Simulation summary

When the etch step (*O)Si(CH3)3 + H2O(g) → *OH + Si(CH3)3(OH)(g) (H2O breaking the last Si-O back bond) on α-cristobalite SiO2(101) with 2.4 OSiMe3 and 2.4 OH per nm² (1.63 nm² cell) is calculated with r2SCAN+rVV10, the Si-O separation at the saddle point (bond formed in the reaction) is 1.82 Å, the O-H separation at the saddle point (bond formed in the reaction) is 2.05 Å, the interatomic O-H distance in the activated complex (bond cleaved by the reaction) is 0.98 Å, the interatomic Si-O distance in the activated complex (bond cleaved by the reaction) is 2.21 Å and the lower bound on the imaginary frequency of the first-order saddle point is 117 cm-1.